First-principles data

| formula | theory | remark | shortest bond between an Mo atom of the adsorbate and an Mo atom of the surface [Å] | smallest bond length between C of the adsorbate and Mo of the surface [Å] | smallest bond length between N of the adsorbate and Mo of the surface [Å] | smallest bond length between H of the adsorbate and Mo of the surface [Å] | longest C–C bond in the adsorbed species [Å] | d_max(Mo-N) within the adsorbate [Å] |
|---|---|---|---|---|---|---|---|---|
| Mo(CH3C(CH2)(CH3)N)((CH3)3CN)(N(CH3)2)2 adsorbed on Mo(321) | rev-vdW-DF2 | some starts fell apart, so it may be short-lived | 2.81 | 2.37 | 1.95 | 2.16 | 1.56 | 2.27 |